Computed values

[r2SCAN with half a core hole] amorphous InGaZnO_x (In/Ga/Zn molar ratio 4/2/3), O atom (of a hydroxyl; neighbours In at 2.08 Å (which has 6 O), In at 2.18 Å (5 O), Zn at 2.27 Å (5 O); H at 1.010 Å; 1.01 Å from the defect) at interstitial H (charge +1; as a hydroxyl; nearest metals Zn at 2.5 Å, Zn at 2.5 Å, In at 2.5 Å, Ga at 2.8 Å and Ga at 2.8 Å), 1 eV broadening applied, energy calibrant: measured ZnO peak (remark: not checked against measurements; a learned potential made the glass): X-ray absorption cross-section σ at O K-edge peak 1 of 4 = 0.53 Mb, O K-edge absorption cross section at the 2nd of 4 peaks = 0.74 Mb, absolute height of the 3rd of 4 oxygen K-edge absorption peaks = 1.01 Mb, σ_peak (O K-edge, peak 4 of 4) = 1.05 Mb
[r2SCAN+rVV10] Cu adatom on free-standing 1L 1H-WS2 with one V_W point defect, at the saddle point for penetration through the sheet: atom-to-midplane distance of the sheet = 0.00 Å, Bader effective charge of Cu, positive for electron loss = 0.62 e, atomic moment of copper by Hirshfeld analysis = 0.07 μ_B, total magnetization = 1 μ_B, minimum Cu–S separation = 2.32 Å, minimum Cu–W separation = 2.96 Å
[ωB97M-V/SMD//B3LYP-D4] hydrolysis of Si(NH2)3–NHSi(CH3)3 (a cluster mimicking SiCN) at the Si–N bond promoted by H3PO4(aq), explicit solvation by 3 further H2O, 1 mol dm⁻³ etchant, by an associative mechanism (remark: this method missed its lab check): relative Gibbs energy of TS4 (Si-O bond forming, 25 °C, separated reactants = 0) = -23.4 kJ/mol, ΔG_IM4 relative to the sum of the isolated reactants (adduct, T = 25 °C) = -56.3 kJ/mol, relative Gibbs energy of intermediate 5 (adduct, 25 °C, separated reactants = 0) = -77.5 kJ/mol, Gibbs energy of the sixth transition state relative to the separated reactants (H transfer, 25 °C) = -72.2 kJ/mol, Gibbs free energy of intermediate 6 (adduct) relative to the separated reactants at 25 °C = -96.9 kJ/mol, Gibbs energy of the seventh transition state relative to the separated reactants (Si-N breaks, 25 °C) = -44.9 kJ/mol
[LDA] polar Pca2₁ ZrO2 containing Cd on 3.12% of cation sites together with compensating O-site vacancies on 1.56% of O sites, cell relaxed to zero stress, single Zr31CdO63 SQS, all units switched together via the tetragonal structure (remark: the same calculation in r2SCAN+rVV10 missed its lab check; real films switch at far lower fields): intrinsic coercive field from max. dE/dP along the path, forward switching = 8.1 MV/cm, Ec,int from the path's maximum slope, backward direction = 7.0 MV/cm
[transition-state theory on r2SCAN+rVV10] pristine Pt(111), reaction HfCl4 → HfCl3* + Cl* at a full inhibitor layer of acetic acid (bound by AcOH → C2H3O2* + ½ H2; 7.2 per nm²), 1.67 nm² supercell, gas pressure 10 Pa (remark: not checked against measurements; a higher saddle may lie on the way; from a constrained structure, not a true saddle; includes a rearrangement of the surface; the inhibitors move aside, over an unknown barrier; the top may be a constrained point on the way into the layer; with estimated vibrations): log10 of the net rate per site in s⁻¹ at 150 °C, ignoring competing reactions = -2.3, log10 of the net rate per site in s⁻¹ at 250 °C, ignoring competing reactions = -2.0, log10 of the net rate per site in s⁻¹ at 350 °C, ignoring competing reactions = -1.8
[HSE06] alpha-Al2O3, substitutional La impurity at the Al site, charge +1, spin 1/2, about C1 symmetry, nucleus: O with 4 Al at 1.86 to 1.98 Å, 2.59 Å from the atom with the most spin: p contribution to the site's PAW-sphere spin magnetisation = 0.021 electrons
[r2SCAN+rVV10] H-covered 4H-SiC(000-1) with bilayer steps, reaction SiCl2(g) + H* → SiHCl2* (insertion in a surface bond) at a surface Si atom at a step's edge, 2.62 nm² cell: formed Si-Si bond length in the final state (FS) = 2.41 Å, new Si-H bond length in the product = 1.48 Å
[optB86b-vdW on r2SCAN geometries] TaSi2 (space group P6222), Si migration by the vacancy mechanism, self-diffusion, rich limits set by the pure elements or spontaneous vacancies, ignoring other compounds (remark: the same calculation in r2SCAN missed its lab check; diffusion in real samples may be far faster): activation energy of diffusion with equilibrium vacancies, Ta-rich = 1.97 eV, activation energy of diffusion with equilibrium vacancies, Si-rich = 2.65 eV
[r2SCAN+rVV10] initially clean a-HfO2 after O → 2 Cl exchange at 5.0 O sites per nm², 1.20 nm^2 surface supercell (remark: a rebuilt layer, which a real surface needn't reach; one patch of a glass that a learned potential made): vacuum level shift relative to the unmodified surface, referenced to the electrostatic potential deep in the slab = 1.47 eV
[harmonic transition-state theory on RPBE//rev-vdW-DF2] SiHCl3* dissociation to SiHCl2* + Cl* on Si-terminated PtSi(011) (cell axes ordered b < a < c) (remark: the saddle is mainly another motion than the bond's breaking; the reactant is unbound in this method, so this means little): log10 k_fwd (s⁻¹) at 200 °C = 5.0, log10 k_fwd (s⁻¹) at 300 °C = 6.3, log10 k_fwd (s⁻¹) at 400 °C = 7.2
[r2SCAN+rVV10//rev-vdW-DF2] HF/Cu(111) adsorption system (remark: the same calculation in rev-vdW-DF2 missed its lab check on binding energies): adsorption free energy in the harmonic approximation at 200 °C and 10 Pa = 0.67 eV, adsorption free energy in the harmonic approximation at 300 °C and 10 Pa = 0.84 eV, adsorption free energy in the harmonic approximation at 400 °C and 10 Pa = 1.01 eV
[HSE06] wurtzite GaN (space group P6_3mc, no. 186), substitutional Sb impurity at the Ga site, charge-state-specific ground-state geometry (remark: not checked against measurements): Fermi level above EV at which the stable charge state changes between +2 and +1, for a hydrostatic volume change of -1.5% = 2.582 eV, Fermi level above EV at which the stable charge state changes between +2 and +1, for a hydrostatic volume change of +1.5% = 2.483 eV, (+2/+1) charge transition level above the VBM at -2% biaxial strain in the (001) plane = 2.467 eV, (+2/+1) charge transition level above the VBM at +2% biaxial strain in the (001) plane = 2.354 eV, CTL (+2/+1) referenced to the valence band edge at -1% strain, uniaxial loading along [100] = 2.487 eV, CTL (+2/+1) referenced to the valence band edge at +1% strain, uniaxial loading along [100] = 2.486 eV
[HSE06 on r2SCAN geometries] a-InGaZnO4 at a low density of 5.24 g/cm³, In atom (bonded to 4 O at 2.05 to 2.10 Å), undefected host, quenched structure no. 5 (remark: such values missed their lab check, which had only other elements; a learned potential made the glass): C_Q(¹¹⁵In) = 321 MHz
[ωB97X-D3(BJ)] gaseous Si(SiH3)⁻, triplet, anion of: (silyl)silicon: Hirshfeld partial charge on the central silicon atom = -0.59 e, net charge on the silyl ligand from Hirshfeld analysis = -0.41 e, Hirshfeld spin population on the central Si atom = 1.66, Hirshfeld spin population (Nα − Nβ) of the SiH₃ moiety = 0.34
[r2SCAN] interstitial H in amorphous In-Ga-Zn oxide (In:Ga:Zn = 2:1:1) (remark: a learned potential made the glass; not checked against measurements; the RPA puts such levels lower in energy; some of its traps are shallow in r2SCAN, and may ionise in a larger cell): transition energy E(+1/-1), standard deviation over sites = 0.28 eV, standard deviation over sites of the transition level ε(+1/-1), including any exothermic hop at each charge = 0.27 eV
[rev-vdW-DF2] Ir(acac)3 adsorbed on Si-precovered Ir(111) (7.4 Si/nm²), 1.61 nm² cell, acac: acetylacetonate (remark: this method missed its lab check on clean surfaces): adsorption energy E_ads (negative = bound) = -2.14 eV, ΔΔE_ads vs. clean surface (positive = weaker binding) = 0.09 eV
[PBEsol] zinc- and hafnium-codoped wurtzite AlN, with 16.7% and 16.7% of cation sites occupied, respectively, (0001) film, -1% epitaxial strain, one Al32Zn8Hf8N48 SQS supercell, single-domain state (remark: not checked against measurements): elastic stiffness coefficient c11 (Voigt notation) = 310 GPa, elastic stiffness coefficient c12 (Voigt notation) = 147 GPa, elastic stiffness coefficient c13 (Voigt notation) = 124 GPa, elastic stiffness coefficient c33 (Voigt notation) = 267 GPa, elastic stiffness coefficient c44 (Voigt notation) = 82 GPa
[a collision-limit estimate on ωB97M-V//PBE0-D3(BJ)] gas-phase reaction TaCl4(NMe2) → TaCl4 + NMe2 (remark: not checked against measurements): log10 of the upper-bound first-order rate constant (s⁻¹) in the high-pressure limit at 200 °C = -13.4, log10 of the upper-bound first-order rate constant (s⁻¹) in the high-pressure limit at 300 °C = -7.7, log10 of the upper-bound first-order rate constant (s⁻¹) in the high-pressure limit at 400 °C = -3.8
[DD-r2SCAN] monoclinic ZrO2 (space group P2_1/c, no. 14), substitutional Te impurity at the O site, O site in a shell of 3 Zr, mean radius 2.09 Å, charge states 0 and -1 with net moments of 0 μB and 1 μB respectively (remark: such values missed their lab check): vertical photoionisation energy for electron release from charge state -1 = 1.59 eV
[LC-ωPBE-D3(BJ)/SMD//B3LYP-D4] HF-mediated Ga–Sb bond scission in the GaSb model cluster Ga(OH)2(H2O)-SbH2 in water, extra explicit waters: 3, etchant: 1 M, path: new group binds to the metal first (remark: this method missed its lab check; the change with temperature is unreliable; the metal has fewer neighbors than in many solids, so may react far more easily than its film; the metal may hold too few waters; ωB97M-V's barriers on metals are below measured ones): log₁₀(k_TST/s⁻¹) per bond (80 °C, [etchant] = 1 M) = -3.6
[PBEsol] Zr-doped polar orthorhombic (Pca2_1) HfO2 with Zr on 50% of cation sites, the dopants filling adjacent cation planes normal to the polar phase's c axis in turn, stress-free conditions, Hf16Zr16O64 computational cell, 32 formula units reversing polarization by the lowest-barrier unconstrained path located (remark: not checked against measurements): ΔEsw (switching barrier) = 56.4 meV per formula unit
[r2SCAN] Σ11 (332)[1-10] symmetric tilt grain boundary in bcc W: nearest-neighbor W-W distance (shortest) = 2.57 Å
[HSE06] WCoP (space group Pnma, no. 62), after r2SCAN structural relaxation, unit cell with b < a < c: ⟨vF⟩ = 3.88 ×10⁵ m/s
[LDA] ZrO2 in the polar orthorhombic Pca2₁ phase with Sr on 6.25% of the cation sublattice, layered by filling adjacent cation planes ⊥ b in turn, and charge-compensating vacancies on 3.12% of O sites, polarization flipped uniformly in a stress-free Zr30Sr2O62 cell, Pbcm route with oxygen moving to the other side of the cation planes (remark: the same calculation in r2SCAN+rVV10 missed its lab check; real films switch at far lower fields): intrinsic coercive field from max. dE/dP along the path, forward switching = 19.2 MV/cm, Ec,int from the path's maximum slope, backward direction = 19.2 MV/cm
[scalar-relativistic r2SCAN] an isolated pair of neutral Ru and Ag atoms, lowest electronic state found, positive if the Ag end is positive: permanent dipole moment (PDM) at R = 0.35 Å = -0.95 D, permanent dipole moment (PDM) at R = 0.4 Å = -1.30 D, permanent dipole moment (PDM) at R = 0.45 Å = -1.81 D, permanent dipole moment (PDM) at R = 0.5 Å = -2.02 D, permanent dipole moment (PDM) at R = 0.6 Å = -2.39 D, permanent dipole moment (PDM) at R = 0.7 Å = -1.04 D
[HSE06//r2SCAN+rVV10] a rearranged form of bare β-Ga2O3(010), after replacing 5.1 O per nm² by 2 Br each, 1.37 nm² cell (remark: a rebuilt layer, which a real surface needn't reach): vacuum level shift relative to the unmodified surface, referenced to the electrostatic potential deep in the slab = 0.08 eV
[r2SCAN+rVV10] polar orthorhombic (Pca21) HfO2 with Cr on 12.5% of the cation sites and compensating vacancies on 3.12% of the O sites, stress-free, one quasi-random Hf28Cr4O62 cell: mean Z* of Cr = 3.37 e, mean Z* of Hf = 5.17 e, mean Z* of O = -2.55 e
[ωB97M-V//ωB97X-D3(BJ)] gas-phase dissociative electron attachment e⁻ + GeMe(OMe)2 → GeMe(OMe)⁻ + OCH3 (remark: not checked against measurements): minimum energy thermochemically required for the reaction at 0 K = 1.71 eV
[PBEsol] cubic zinc-blende GaN with 8.33% of the cations substituted by Nd, 0 GPa, Ga44Nd4N48 quasirandom supercell, single configuration (remark: not checked against measurements; sensitive to the k-mesh or electronic state): total energy relative to the wurtzite structure = 19.1 meV per formula unit
[rev-vdW-DF2//r2SCAN+rVV10] (2,4-dimethylpentadienyl)(ethylcyclopentadienyl)ruthenium adsorbed on diamond(100)-(2×1), with one H on each dimer atom, not dissociated, surface concentration 0.99E14 cm-2 (remark: not checked against measurements): adsorption energy (negative if bound) = -0.65 eV
[transition-state theory on r2SCAN+rVV10] pristine Mo(110), reaction Ru(EtCp)2 → C14H17Ru* + H* (by C-H scission; Ru(EtCp)2 = bis(ethylcyclopentadienyl)ruthenium) at a full inhibitor layer of butanethiol (bound by BuSH → C4H9S* + ½ H2; 5.9 per nm²), 1.54 nm² supercell, gas pressure 10 Pa (remark: not checked against measurements; from a constrained structure, not a true saddle; the inhibitors move aside, over an unknown barrier; with estimated vibrations): Arrhenius activation energy of the reaction from the adsorbed state at 250 °C = 4.33 eV, log10 of the prefactor of the reaction from the adsorbed state in s⁻¹ at 250 °C = 12.9, base-10 logarithm of the unimolecular rate constant from the adsorbed state in s⁻¹ at 250 °C = -28.8, log10 γ (γ = reaction probability per collision) at 250 °C = -43.2
[PBEsol] wurtzite ZnO, substitutional Mo impurity at the Zn site, q = +4 (remark: rough, as a distortion around the defect is nearly unstable): spring constant for stretching between molybdenum and the closest oxygen atom = 28.8 eV/Å², radial force constant kr between Mo and each of the 2nd to 4th closest neighbouring O atoms = 27.1 eV/Å²